According to r²SCAN, layered hexagonal (held flat) AlN with compensating vacancies on 4.17% of the cation sites and compensating vacancies on 4.17% of the N sites (Al46N46 periodic cell, no epitaxial constraint, relaxed lattice) (remark: not checked against measurements) has a total energy relative to the wurtzite structure of 146.5 meV per formula unit. At the LDA level, layered hexagonal (held flat) Al0.67Sc0.33N with In on 2.08% of the cation sites (stress-free, one quasi-random Al31Sc16InN48 cell) (remark: not checked against measurements) shows a total energy relative to the wurtzite structure of 35.0 meV per formula unit. At the r2SCAN+rVV10 level, rock-salt Al0.83Sc0.17N doped with 2.08 at.% Lu (cation basis) (relaxed lattice parameters and positions (zero stress), one Al39Sc8LuN48 SQS, no configurational averaging) (remark: this method missed its lab check) shows a total energy relative to the wurtzite structure of 212.6 meV per formula unit. At the r²SCAN level, rock salt AlN with Mg on 25% of the cation sites and Mo on 8.33% of the cation sites (stress-free, one quasi-random Al32Mg12Mo4N48 cell) (remark: the same calculation in r2SCAN+rVV10 missed its lab check) shows a total energy relative to the wurtzite structure of 124.6 meV per formula unit. According to r2SCAN+rVV10, ZB AlN containing 8.33% calcium and 4.17% tantalum (cation basis) (relaxed lattice parameters and positions (zero stress), one Al42Ca4Ta2N48 SQS, no configurational averaging) (remark: not checked against measurements) has a total energy relative to the wurtzite structure of 105.3 meV per formula unit. At the LDA level, ZB GaN containing 8.33% lithium and 8.33% niobium (cation basis) (relaxed lattice parameters and positions (zero stress), one Ga40Li4Nb4N48 SQS, no configurational averaging) (remark: not checked against measurements) shows a total energy relative to the wurtzite structure of -21.5 meV per formula unit. At the r²SCAN level, Al0.67Sc0.33N, layered hexagonal, buckling suppressed by constraint, cation-site dopants Zn (4.17%) and Ti (4.17%) (relaxed lattice parameters and positions (zero stress), one Al28Sc16Ti2Zn2N48 SQS, no configurational averaging) (remark: not checked against measurements) shows a total energy relative to the wurtzite structure of 62.2 meV per formula unit. According to HSE06 on r2SCAN+rVV10 geometries, zincblende Al0.67Sc0.33N with 4.17% of the cations replaced by Ti and 4.17% of the anions by C (relaxed lattice parameters and positions (zero stress), one Al30Sc16Ti2C2N46 SQS, no configurational averaging) (remark: not checked against measurements) has a total energy relative to the wurtzite structure of 120.8 meV per formula unit. According to HSE06 on r2SCAN+rVV10 geometries, rock salt Al0.75Sc0.25N with Ge on 6.25% of the cation sites and compensating vacancies on 2.08% of the cation sites (stress-free, one quasi-random Al32Sc12Ge3N48 cell) (remark: the same calculation in r2SCAN+rVV10 missed its lab check) has a total energy relative to the wurtzite structure of 188.0 meV per formula unit. According to r2SCAN+rVV10, rock-salt GaN with 18.8% Si substitution and 6.25% compensating cation vacancies (both per cation site) (relaxed lattice parameters and positions (zero stress), one Ga36Si9N48 SQS, no configurational averaging) (remark: this method missed its lab check) has a total energy relative to the wurtzite structure of 739.3 meV per formula unit. According to HSE06 on r2SCAN+rVV10 geometries, GaN, layered hexagonal, buckling suppressed by constraint, cation-site dopants Ca (4.17%) and Ta (2.08%) (relaxed lattice parameters and positions (zero stress), one Ga45Ca2TaN48 SQS, no configurational averaging) (remark: not checked against measurements) has a total energy relative to the wurtzite structure of 428.6 meV per formula unit. At the GGA-PBEsol level, rock salt Ga0.75Sc0.25N with compensating vacancies on 2.08% of the cation sites and compensating vacancies on 2.08% of the N sites (relaxed lattice parameters and positions (zero stress), one Ga35Sc12N47 SQS, no configurational averaging) (remark: the same calculation in r2SCAN+rVV10 missed its lab check) shows a total energy relative to the wurtzite structure of 365.5 meV per formula unit. At the HSE06 on r2SCAN+rVV10 geometries level, layered hexagonal (held flat) AlN with Cr on 4.17% of the cation sites (stress-free, one quasi-random Al46Cr2N48 cell) (remark: not checked against measurements) shows a total energy relative to the wurtzite structure of 179.0 meV per formula unit. According to LDA, zinc blende Al0.67Sc0.33N doped with Hf on 12.5% of cation sites, charge-compensated by cation vacancies on 4.17% of cation sites (relaxed lattice parameters and positions (zero stress), one Al24Sc16Hf6N48 SQS, no configurational averaging) (remark: not checked against measurements) has a total energy relative to the wurtzite structure of 203.6 meV per formula unit. At the r2SCAN+rVV10 level, AlN, layered hexagonal, buckling suppressed by constraint, Ge dopant on 18.8% and compensating V_cation on 6.25% of cation sites (relaxed lattice parameters and positions (zero stress), one Al36Ge9N48 SQS, no configurational averaging) (remark: not checked against measurements) shows a total energy relative to the wurtzite structure of 224.2 meV per formula unit. According to HSE06 on r2SCAN+rVV10 geometries, zinc-blende-type GaN alloyed with Sc at a cation fraction of 16.7% (relaxed lattice parameters and positions (zero stress), one Ga40Sc8N48 SQS, no configurational averaging) (remark: not checked against measurements) has a total energy relative to the wurtzite structure of 39.5 meV per formula unit. According to LDA, Sr-doped layered hexagonal ZnO (25% of cation sites, layers held flat) (relaxed lattice parameters and positions (zero stress), one Zn36Sr12O48 SQS, no configurational averaging) (remark: not checked against measurements) has a total energy relative to the wurtzite structure of 144.9 meV per formula unit. At the GGA-PBEsol level, NaCl-type GaN with 8.33% Ca and 8.33% Hf substitution on the cation sublattice (relaxed lattice parameters and positions (zero stress), one Ga40Ca4Hf4N48 SQS, no configurational averaging) (remark: the same calculation in r2SCAN+rVV10 missed its lab check) shows a total energy relative to the wurtzite structure of 564.7 meV per formula unit. At the LDA level, layered hexagonal (held flat) Al0.75Sc0.25N with compensating vacancies on 4.17% of the cation sites and compensating vacancies on 4.17% of the N sites (relaxed lattice parameters and positions (zero stress), one Al34Sc12N46 SQS, no configurational averaging) (remark: not checked against measurements) shows a total energy relative to the wurtzite structure of 31.2 meV per formula unit. According to LDA, La-doped layered hexagonal Al0.67Sc0.33N (4.17% of cation sites, layers held flat) (relaxed lattice parameters and positions (zero stress), one Al30Sc16La2N48 SQS, no configurational averaging) (remark: not checked against measurements) has a total energy relative to the wurtzite structure of 86.4 meV per formula unit. At the HSE06 on r2SCAN+rVV10 geometries level, zinc-blende-type Al0.67Sc0.33N alloyed with Y at a cation fraction of 4.17% (relaxed lattice parameters and positions (zero stress), one Al30Sc16Y2N48 SQS, no configurational averaging) (remark: not checked against measurements) shows a total energy relative to the wurtzite structure of 126.7 meV per formula unit. According to r2SCAN+rVV10, zinc blende AlN with Mg on 33.3% of the cation sites and V on 16.7% of the cation sites (stress-free, one quasi-random Al24Mg16V8N48 cell) (remark: not checked against measurements) has a total energy relative to the wurtzite structure of 45.5 meV per formula unit. At the r²SCAN level, rock-salt AlN doped with 27.1 at.% Sc (cation basis) (relaxed lattice parameters and positions (zero stress), one Al35Sc13N48 SQS, no configurational averaging) (remark: the same calculation in r2SCAN+rVV10 missed its lab check) shows a total energy relative to the wurtzite structure of 188.0 meV per formula unit. According to r²SCAN, rock-salt GaN doped with 41.7 at.% Er (cation basis) (relaxed lattice parameters and positions (zero stress), one Ga28Er20N48 SQS, no configurational averaging) (remark: the same calculation in r2SCAN+rVV10 missed its lab check) has a total energy relative to the wurtzite structure of 344.4 meV per formula unit.